Simulation summary

According to r2SCAN+rVV10, the reaction O-SiH2(NEt2)* + OH → O-SiH2(OH)* + NEt2 (ligand's substitution by a radical; following O-H* + SiH2(NEt2)2 → O-SiH2(NEt2)* + HNEt2; the grafted Si is bonded to one O of the surface) on hydroxylated α-cristobalite SiO$_2$(101) with 4.9 single silanols per nm² (1.63 nm² slab cell) has a length of the newly formed Si-O bond in the product of 1.62 angstrom. According to rev-vdW-DF2//r2SCAN+rVV10, the reaction Ti(NMe2)4 → Ti(NMe2)3* + NMe2* (dissociative adsorption) on adsorbate-free Nb(110) (1.23 nm² slab cell) (remark: not checked against measurements) has a reaction energy ΔE, separated reactants → product, at the most favorable site found of -2.91 eV. According to HSE06, Sn$_{\mathrm{As}}$ in luzonite Ga$_3$AlAs$_4$ (#215) (alloy with an ordered atomic arrangement) (remark: not checked against measurements) has a (0/−1) defect level above the top of the valence band of 0.40 eV and a (0/−1) defect level below the bottom of the conduction band of 1.27 eV. According to HSE06 on r2SCAN geometries, MgZnO$_2$ (Pmc21) with Mo replacing 6.25% of the Mg atoms, i.e. 1.3×10²¹ Mo atoms per cm³ (ordered alloy, periodic array of neutral dopants, at the undoped r2SCAN lattice, site symmetry 1, no spin-orbit coupling) (remark: not checked against measurements; another form is close in energy, and other methods may prefer it) has a host-core-aligned shift of the valence band maximum (VBM) with doping of -0.072 eV, an unfolded weight at the valence band edge E$_v$ of 90 %, a proportion of the VBM wavefunction residing on Mo of 0.5 %, a ΔE$_{CBM}$ (doped minus undoped, host cores aligned) of -0.199 eV, a Bloch spectral weight of the CB edge of 88 % and a fraction of the conduction band edge state on molybdenum of 8.2 %. According to r2SCAN, Ti diffusion along the Σ5 (001) twist grain boundary in bcc Mo (remark: this method missed its lab check) has a diffusion activation energy along [310], including any defect formation of 2.57 eV, a diffusion activation energy along [$\bar{1}$30], including any defect formation of 2.57 eV, an activation energy in the easiest direction minus the bulk value of -1.99 eV and an activation energy in the easiest direction minus the bulk value, plus the segregation energy of -1.88 eV. At the r2SCAN on HSE06 geometries level, Li on Mg's site next to a vacancy of Mg in MgO (Fm-3m) (charge -1, spin 1, about C2v symmetry, nucleus: O with 6 Mg at 2.09 to 2.15 Å, 2.89 Å from the atom with the most spin, mean of 2 alike) (remark: in a test radical the isotropic part was over 25% off the all-electron value) shows an isotropic ¹⁷O HFCC of -3.21 MHz and a ¹⁷O anisotropic hfi parameter (A∥ − a)/2 of -3.97 MHz. At the r2SCAN on r2SCAN+rVV10 geometries level, an N atom (in C12H33HfN4; bonded to 2 C and Hf; one of 3 alike) of reacted Hf(NEtMe)4 (turned into C12H33HfN4 (with H from the slab, on O)) on HfO$_2$ (amorphous, 6.7 surface OH per nm²) (at a coverage of 0.42/nm²) (remark: one small patch, and a learned potential made the glass; other products may be lower) shows a ground-state partial charge on N from Bader analysis of -1.29 e, a QTAIM charge of N in the presence of the core hole, including the hole's charge of -1.20 e, a ΔN$_{Bader}$ of the adsorbate (core-hole state minus ground state, overestimates charge transfer) of 0.10 and a full span of initial-state N 1s XPS shifts within the set of like atoms (highest − lowest) of 0.19 eV. According to PBE0-D3(BJ) on r2SCAN+rVV10 geometries, the reaction Al-O + NH3 → Al-NH2 + H-O of one molecule with one Al-O bond in Al$_2$SiO$_5$ glass (one bond chosen as representative, 1.8 Å long, coordination 4 O at the attacked Al and 3 Al at the leaving O, angles to the bond at that O 123° and 127°) (remark: barely checked against measurements; a learned potential made the glass; other bonds change too; probably about 0.2 eV too low, to judge by coupled cluster on molecules; the search is unsure in glasses with a metal; the attacked bond doesn't fully break) has an E$_{TS}$ (vs. free gas + empty glass) of 2.81 eV. At the r2SCAN level, a freestanding NW (wire axis ∥ [2$\bar{1}$$\bar{1}$0], D = 1.91 nm) of molybdenum monophosphide (MoP) (#187) (Mo$_{32}$P$_{32}$ per period, 64 atoms in total) (remark: not checked against measurements; magnetic here, unlike the bulk, perhaps spuriously) shows an energy per atom relative to the bulk crystal at 0 K of 0.454 eV atom⁻¹ and an energy relative to bulk, normalised to the nominal surface area (T = 0 K) of 2.40 J m⁻². At the transition-state theory on HSE06-D3(BJ) on r2SCAN+rVV10 geometries level, one Si atom on free-standing graphene with a single C vacancy whose 3 rim atoms are replaced by N (remark: not checked against measurements; only between two bound sites, not for getting free; leaving the opening costs more; rough, by a factor of ten or more; no tunnelling) shows a log10 of the hopping rate in 1/s over the barrier through the sheet, from the landing position at 25 °C of -40.9 and a log10 of the hopping rate in 1/s over the barrier through the sheet, from the landing position at 400 °C of -11.1. At the rev-vdW-DF2 level, the reaction Al(C2H5)(dmap)* → Al(C2H5)* + dmap* on Al-terminated NiAl(100) (dmap: 1-dimethylamino-2-propoxide) (remark: this method missed its lab check) shows an activation barrier relative to the adsorbed reactant of 0.43 eV. At the HSE06 level, Se$_{\mathrm{C}}$ in diamond (carbon) (total spin moment of 1 μB in the +1 charge state and 0 μB in the 0 charge state) shows a (+1/0) defect level above the top of the valence band of 3.86 eV and a (+1/0) defect level below the bottom of the conduction band of 1.43 eV. At the LAK on r2SCAN geometries level, an O atom (bonded to 4 In; 3.34 Å from the defect) at an O vacancy with one H 2.3 Å away (charge -1; as H on metal; the missing O was bonded to 1 In and 2 Zn; the metals nearest to the vacant site are Zn at 1.5 Å, Zn at 1.6 Å, In at 1.8 Å, In at 3.0 Å and In at 3.7 Å) in amorphous oxide of In and Zn in the atomic ratio 5:1 (remark: such values missed their lab check; a learned potential made the glass; it may ionize in a larger cell; metals trap two of the electrons, and in HSE06 such forms are almost never as stable as charge +1) shows a C_Q (e²qQ/h) of ¹⁷O of 1.89 MHz. According to transition-state theory with Eckart tunneling on PW6B95-D3(BJ)//ωB97X-D3(BJ), the vapor-phase conversion of SiH$_2$(CH$_3$)$_2$ and AlH$_3$ into SiH$_3$CH$_3$ and AlH$_2$(CH$_3$) by exchange of ligands (remark: not checked against measurements) has a log10 of the high-pressure-limit rate constant (cm³ molecule⁻¹ s⁻¹) at 100 °C of -24.3, a log10 of the high-pressure-limit rate constant (cm³ molecule⁻¹ s⁻¹) at 200 °C of -22.0, a log10 of the high-pressure-limit rate constant (cm³ molecule⁻¹ s⁻¹) at 300 °C of -20.5 and a log10 of the high-pressure-limit rate constant (cm³ molecule⁻¹ s⁻¹) at 400 °C of -19.4. According to PBEsol, the Si solute atom at the (111) surface of metallic rhodium (Rh) (#225) (with respect to substitutional Si on a mid-terrace top-layer Rh site, unreconstructed stepped (332) surface with 12.3 Å wide terraces separated by close-packed, {111}-microfaceted B steps, one Si every 8.0 Å along the step direction) (remark: not checked against measurements) has a site energy for substitution of a step-edge Rh atom of -0.42 eV, a relative energy of the solute on a first-layer Rh lattice site at the base of the step of 0.32 eV, a site energy E$_{site}$ as an adatom attached to the step edge (bulk reference for the extra host Rh atom) of -0.08 eV and an energy of the terrace adatom site, with the extra Rh atom at its bulk chemical potential of 0.80 eV. At the LAK on r2SCAN geometries level, an O atom (bonded to 3 Ga; to 2 Ga without the defect; 3.50 Å from the defect) at an O vacancy holding one H (charge -1; as H on metal; the missing O was bonded to 3 Ga; nearest metals Ga at 1.4 Å, Ga at 1.9 Å, Ga at 2.0 Å, Ga at 3.2 Å and Ga at 3.5 Å) in amorphous oxide of In and Ga in the atomic ratio 1:5 (remark: such values missed their lab check; a learned potential made the glass; metals trap two of the electrons, and in HSE06 such forms are almost never as stable as charge +1) shows a C_Q (e²qQ/h) of ¹⁷O of 6.16 MHz. According to rev-vdW-DF2, the reaction HCl* → Cl* + H* on Al-terminated Al$_3$Ta(110) precovered with 8.6 Cl per nm² (simulation cell of 1.4 nm² in the surface plane) (remark: the layer has a lower arrangement that the search missed; the surface itself rearranges; may include a further rebuilding of the surface) has a breaking Cl-H bond distance at the TS of 1.49 angstrom, an absolute value of the transition-state imaginary frequency, frozen slab of 449 1/cm, a net atomic Bader charges summed over the adsorbate in the transition state of -0.36 e and an E$_{ZPE}$(TS) − E$_{ZPE}$(IS) of -0.10 eV. At the LAK with a full core hole on r2SCAN geometries level, an O atom (neighbours Ga at 1.84 Å (which has 4 O), Zn at 1.98 Å (4 O), Ga at 2.01 Å (5 O), Zn at 2.16 Å (5 O)) in non-crystalline In–Ga–Zn oxide with [In]:[Ga]:[Zn] = 1:3:2 (no defects, quench #6, broadening = 1 eV, energy calibrated to expt. ZnO peak) (remark: not checked against measurements; a learned potential made the glass) shows an O K-edge XANES peak height (absolute cross section, peak 1 of 3) of 1.43 Mb, an O K-edge XAS peak cross-section (peak 2 of 3) of 0.48 Mb and an O K-edge absorption cross section at the 3rd of 3 peaks of 0.44 Mb. According to transition-state theory on r2SCAN+rVV10, the reaction S-S + HCl → S-Cl + H-S of one molecule with one S-S bond in GeS$_2$ glass (d(S–S) = 2.06 Å for a single typical bond, attacked S: 1 S, 1 Ge, leaving S: 1 S, 1 Ge, 94° to the bond) (remark: not checked against measurements; a learned potential made the glass; may be several orders of magnitude too high; no tunnelling or back reaction) has a log10 of the first-order rate constant in s⁻¹ at 25 °C for a molecule adjacent to the bond of -21.5 and a log10 of the reaction rate per bond in s⁻¹ at 25 °C, in equilibrium with the gas at 1 bar of -22.7. At the ωB97M-V//ωB97X-D3(BJ) level, the gas-phase dissociation MnCp(CO)2(PF3)⁺ → Mn(CO)2(PF3)⁺ + Cp (remark: not checked against measurements; the double hybrid and the other functionals disagree) shows a ΔE of dissociation at 0 K of 3.67 eV. According to r2SCAN ΔSCF on HSE06 geometries, a C atom (bonded to 3 Si at 1.80 to 1.82 Å; 1.9 Å from the defect's centre; 3.4 Å into the 4H-SiC from the interface at the C face (000-1) of 4H-SiC) at interstitial H (charge -1; 2.1 Å into the 4H-SiC from the interface at the C face (000-1) of 4H-SiC) in a stack of SiO$_2$/4H-SiC structure (polar faces) after nitridation (remark: atoms' shifts narrowly missed their lab check; one small model of the interface) has a C 1s binding energy shift with respect to the average in the interior of defect-free 4H-SiC of -1.82 eV. At the r2SCAN level, vacancy-mediated migration of rhodium in IrAl (#221) (occupying the Ir lattice site, associated with a missing Ir atom) (remark: not checked against measurements; the ideal crystal is unstable in this method; an upper bound; activation energies built on it missed their lab check) shows a migration energy for three-dimensional diffusion of 5.09 eV and a highest transition-state energy among the impurity hops, referenced to the ground-state impurity–vacancy complex of 4.90 eV. At the DD-RSH-CAM level, Re on Zn's site in Zn2SnO4 (P4122) (on the 4a site with 6 O neighbours at a mean 2.13 Å) shows a ZPL energy for electron capture by the +3 charge state of 2.92 eV, a reorganization energy for electron capture by the q = +3 defect of 1.17 eV, an average phonon energy for electron capture in charge state +3 of 76 meV, a lower limit on the Huang–Rhys factor for electron capture by a center of charge +3 of 15.4, a classical electron capture barrier ΔE$_b$ (initial charge +3) of 0.66 eV and a peak emission energy E$_{em}$ for electron capture at charge +3 (if radiative) of 1.75 eV. According to HSE06 at r2SCAN's lattice, C$_{\mathrm{O}}$-C$_{\mathrm{O}}$ in monoclinic gallia (q = +1 e, O site (CN = 3), Ci = S$_2$ symmetry) has a C-C bond distance at the defect site of 1.298 angstrom. According to HISS, interstitial fluorine in amorphous indium gallium zinc oxide (In:Ga:Zn = 3:1:1) (site where it relaxes to a fluoride ion in charge state -1, F coordinated to two In atoms at 2.11 and 2.24 Å, E$_F$ at the CBM, relative to ½F$_2$) (remark: a learned potential made the glass; not checked against measurements; one site in one model) has a formation energy in charge state -1 of -3.66 eV. According to r2SCAN-D4/SMD//B3LYP-D4, the aqueous TiF$_3$-OTi(OH)$_3$ + H$_3$PO$_4$ reaction (Ti–O cleavage, TiO$_2$ cluster model) (3 extra explicit H2O, [etchant] = 1 M, incoming ligand coordinates to the metal first) (remark: this method missed its lab check; the metal has fewer neighbors than in many solids, so may react far more easily than its film; the metal may hold too few waters; ωB97M-V's barriers on metals are below measured ones; forms with a further bridge, which can be much lower, were left out) has a decadic logarithm of the Eyring–Polanyi rate per bond in s⁻¹ at 25 °C with etchant at 1 mol dm⁻³ of 4.8. According to dielectric-dependent r2SCAN hybrid on r2SCAN geometries, Bi_Si at a 60-degree perfect dislocation in elemental silicon (Si) (#227) (Burgers vector 1/2⟨110⟩, line along ⟨110⟩, glide plane (111), core structure: glide set, with a 5/7 ring and its core atoms paired along the line, one defect per 15.4 Å of line) (remark: the same calculation in r2SCAN missed its lab check) has a defect–dislocation interaction energy at defect charge q = +1, with attraction counted as positive of 0.80 eV. At the LAK with a full core hole on r2SCAN geometries level, an O atom (neighbours Ga at 1.87 Å (which has 4 O), Ga at 1.88 Å (4 O), In at 2.07 Å (4 O)) in amorphous In-Ga-Zn oxide (In:Ga:Zn = 10:1:1) (defect-free, quenched sample 6, 1 eV broadening, energy scale calibrated to ZnO's measured peak) (remark: such values missed their lab check; a learned potential made the glass) shows a X-ray absorption onset E$_{onset}$ at the O K edge (0.25 Mb criterion) of 532.30 eV, an O K-edge absorption centroid position in the 528–548 eV window of 538.45 eV, an energy position of peak 1 of 4 in the O K-edge X-ray absorption near-edge structure of 534.3 eV, a photon energy of O K-edge absorption peak 2 of 4 of 535.8 eV, an O K-edge photoabsorption peak location (no. 3 of 4) of 538.5 eV and a position of the 4th of 4 absorption peaks at the O K edge of 546.9 eV. At the PBEsol level, magnesium-doped wurtzite BeO (41.7% of cation sites) (zero stress, single Be$_{28}$Mg$_{20}$O$_{48}$ SQS, homogeneous polarization switching via the nonpolar h-BN-like phase) shows a P$_s$ = ΔP/2 along the c axis of 93.3 μC/cm². According to r2SCAN, Fe on Ga's site next to a vacancy of Ga in wurtzite GaN (P63mc) (net spin 2 μB at charge 0 and 3 μB at charge -1) (remark: the spin is unsure; may be a broken-symmetry spin state; such values missed their lab check) has a FWHM at 0 K of the luminescence from electron capture by a centre of charge 0 of 0.31 eV and a 0 K emission peak width (FWHM) for capture of a VBM hole by the -1 charge state of 0.33 eV. At the HSE06 on r2SCAN geometries level, an O atom (bonded to 1 In and 3 Zn; 3.05 Å from the defect) at an O vacancy holding two H (charge +2; as one H on metal and a hydroxyl; the missing O was bonded to 1 In, 1 Ga and 2 Zn; nearest metals Ga at 1.9 Å, Zn at 2.0 Å, In at 2.6 Å, Ga at 3.3 Å and Zn at 3.5 Å) in amorphous In-Ga-Zn oxide (In:Ga:Zn = 1:1:4) (remark: such values missed their lab check; a learned potential made the glass; the structure isn't a minimum in HSE06) shows a C_Q (e²qQ/h) of ¹⁷O of 3.22 MHz. According to r2SCAN-D4/SMD//B3LYP-D4 with 12 explicit outer waters, the reaction [Ta(C$_2$O$_4$)(OH)$_4$]⁻ + C$_2$H$_2$O$_4$ ⇌ [Ta(C$_2$O$_4$)$_2$(OH)$_2$(H$_2$O)]⁻ + H$_2$O in aqueous solution (ligand, in any protonation state: oxalate) (remark: not checked against measurements, and ωB97M-V/SMD's mean absolute error on binding constants is 2.5 log units) has a decimal logarithm of the equilibrium constant K at 25 °C of 3.7.